First-principles data

Q: What does r2SCAN+rVV10 give for an isolated slab with 8 metal-atom layers built from bulk P21/c ZrO2 in the (011) orientation (pristine surfaces, ε_biaxial = -3%) (remark: not checked against measurements)?
A: The surface energy γ (mean of both faces, relative to the equally strained crystal) is 1.8 J/m^2, the excess energy over the strain-free bulk monoclinic polymorph (P21/c) is 556.8 meV per cation, the total energy of the uncleaved crystal at matching strain relative to that of undeformed monoclinic bulk (space group P21/c) is 62.7 meV per cation and the unsigned vacuum potential jump ΔV_vac between opposite faces is 0.00 eV.

Task: estimate the DLPNO-CCSD(T)/CBS//B3LYP-D4 plus ωB97M-V/SMD solvation result for the aqueous oxidation of the Si-H bond of Si(NH2)3-H (a cluster model of hydrogen-rich nitride or polysilazane) by H2O2 (3 further explicit waters, etchant at 1 mol/L, multistep oxidation) (remark: this method missed its lab check).
Answer: reactant-complex free energy at 25 °C, referenced to the free reactants 18.9 kJ/mol, Gibbs free energy of the first intermediate (adduct) relative to the separated reactants at 25 °C -10.1 kJ/mol, Gibbs energy ΔG of transition state 2 (transfer of hydrogen) relative to the infinitely separated reactants at 25 °C 11.5 kJ/mol, second-intermediate free energy referenced to the free reactants (adduct, 25 °C) 6.0 kJ/mol, Gibbs energy of the third activated complex (Si-O bond forming) minus the summed Gibbs energies of the individual reactants at 25 °C 60.8 kJ/mol and free energy of adduct intermediate IM3 with respect to the isolated reactants at 25 °C 61.5 kJ/mol

Task: estimate the DD-PBE0 on HSE06 geometries result for a tungsten dopant on a silicon site (W_Si) in 4H-silicon carbide (4H polytype, charge +1, spin 1/2, on the quasi-cubic site of Si, about Cs symmetry, nucleus: W with 4 C at 1.98 to 2.01 Å, part of the defect and with the most spin).
Answer: net spin within the atom's Voronoi cell 0.680 electrons

Q: What does CCSD(T)//ωB97X-D3(BJ) give for e + Te(NH2)2 → NH2 + Te(NH2)+ + 2e (dissociative ionization, gas phase) (remark: not checked against measurements; a ground state's spin is unsure)?
A: The thermodynamic threshold (T = 0 K) is 10.46 eV.